Computed values

A surface Ga atom (bonded to 4 O; level with the adsorbate-free surface's top heavy atom; one of 2 alike) beside intact adsorbed acetic acid on bare β-Ga2O3 (010) surface (adsorbate coverage of 0.73 per nm²) was studied in PBEsol ΔSCF on r2SCAN+rVV10 geometries (remark: its lab check passed, but had no case like this; the surface is metastable, as it has a lower form; its calibration, in a metal, may not carry over; at best metastable, as a reacted form is lower; a bond of the surface opens), where its EB(Ga 2p3/2) (adsorbate-free surface E_vac = 0, calibrated to one experimental line) equals 1122.95 eV.
Within HSE06 ΔSCF on r2SCAN+rVV10 geometries, a surface Ga atom (bonded to 3 N, and to C of the adsorbate; 0.1 Å above the adsorbate-free surface's top heavy atom; one of 2 alike) beside reacted GaMe3 (split into CH3Ga (on Ga and N) and 2 × CH3 (on Ga)) on bare (10-10) face of GaN (adsorbate coverage of 1.01 per nm²) (remark: its lab check passed, but had no case like this; its calibration, in a metal, may not carry over; other products may be lower) is found to have an EB(Ga 2p3/2) (adsorbate-free surface E_vac = 0, calibrated to one experimental line) of 1121.49 eV.